{"formula": "LaPN2", "sg": "No. 15", "xc": "r²SCAN", "bulk modulus [GPa]": 84}
{"formula": "strontium zinc germanide Sr2Zn3Ge", "sg": "No. 25", "xc": "r²SCAN", "bulk modulus [GPa]": 45}
{"formula": "La2(HPO3)3", "sg": "No. 62", "xc": "r²SCAN", "bulk modulus [GPa]": 67}
{"formula": "V5Cr4Ir intermetallic", "sg": "No. 123", "xc": "r²SCAN", "bulk modulus [GPa]": 150}
{"formula": "praseodymium copper antimonide Pr3Cu3Sb4", "sg": "No. 220", "xc": "r²SCAN", "bulk modulus [GPa]": 77}
{"formula": "ZrTi2Zn9 intermetallic", "sg": "No. 166", "xc": "r²SCAN", "bulk modulus [GPa]": 116}
{"formula": "Zn4B6O12Te", "sg": "I-43m", "xc": "r²SCAN", "bulk modulus [GPa]": 190}
{"formula": "Sc4NiPd3", "sg": "P4/mmm", "xc": "r²SCAN", "bulk modulus [GPa]": 120}
{"formula": "cobalt manganese vanadium oxide Co3Mn3V2O16", "sg": "No. 1", "xc": "r2SCAN+U", "bulk modulus [GPa]": 137}
{"formula": "SnI2O6F2", "sg": "No. 4", "xc": "r2SCAN+rVV10", "bulk modulus [GPa]": 42}
{"formula": "PdPt9Cu2 intermetallic", "sg": "No. 123", "xc": "r²SCAN", "bulk modulus [GPa]": 248}
{"formula": "PbYIO6", "sg": "No. 163", "xc": "r²SCAN", "bulk modulus [GPa]": 86}
{"formula": "CoRhIr2", "sg": "I-4m2", "xc": "r²SCAN", "bulk modulus [GPa]": 297}
{"formula": "V6InGa", "sg": "Pm-3", "xc": "r²SCAN", "bulk modulus [GPa]": 121}
{"formula": "palladium scandium oxide PdSc3O6", "sg": "No. 148", "xc": "r²SCAN", "bulk modulus [GPa]": 177}
{"formula": "Cs2TiGe3O9", "sg": "No. 176", "xc": "r²SCAN", "bulk modulus [GPa]": 71}
{"formula": "TaSiSe", "sg": "No. 129", "xc": "r2SCAN+rVV10", "bulk modulus [GPa]": 68}
{"formula": "YSc2In9 intermetallic", "sg": "No. 123", "xc": "r²SCAN", "bulk modulus [GPa]": 63}
{"formula": "calcium rhodium zinc arsenide Ca2Rh4ZnAs3", "sg": "No. 115", "xc": "r²SCAN", "bulk modulus [GPa]": 130}
{"formula": "SrCaFe(PO4)2", "sg": "No. 2", "xc": "r2SCAN+U", "bulk modulus [GPa]": 83}
{"formula": "C16H18N2O9", "sg": "No. 1", "xc": "r2SCAN+rVV10", "bulk modulus [GPa]": 17}
{"formula": "silver scandium hafnium telluride Ag3Sc3HfTe8", "sg": "No. 166", "xc": "r2SCAN+rVV10", "bulk modulus [GPa]": 51}
{"formula": "PbCl2-type ThS2", "sg": "No. 62", "experiment": "bulk modulus = 195 GPa", "xc": "r²SCAN", "bulk modulus [GPa]": 96}
{"formula": "Ba2ZnAl7 intermetallic", "sg": "No. 115", "xc": "r²SCAN", "bulk modulus [GPa]": 54}
{"formula": "BaPd2GeSe4", "sg": "No. 121", "xc": "r2SCAN+rVV10", "bulk modulus [GPa]": 61}
{"formula": "HfTaSn intermetallic", "sg": "No. 139", "xc": "r²SCAN", "bulk modulus [GPa]": 142}
{"formula": "HfTaAu", "sg": "P4/nmm", "xc": "r²SCAN", "bulk modulus [GPa]": 167}
{"formula": "calcium iridium oxide CaIr2O6", "sg": "No. 62", "xc": "r²SCAN", "bulk modulus [GPa]": 158}
{"formula": "PdZnIn intermetallic", "sg": "No. 139", "xc": "r²SCAN", "bulk modulus [GPa]": 98}
{"formula": "Ti3Ni7As4", "sg": "C2/m", "xc": "r²SCAN", "bulk modulus [GPa]": 182}
{"formula": "CoRh2Se4", "sg": "C2/m", "xc": "r²SCAN", "bulk modulus [GPa]": 84}
{"formula": "Rb2Mo3As3", "sg": "P-6m2", "xc": "r2SCAN+rVV10", "bulk modulus [GPa]": 42}